Calculated properties

Within r2SCAN meta-GGA, Re substituting for Hf at the I2 intrinsic stacking fault on (0001) in Hf (P6₃/mmc, #194) (remark: this method missed its lab check; a lower structure may be missing) is found to have a change in the fault energy per 1% of sites (estimated for a dilute random solution) of -7.6 mJ/m².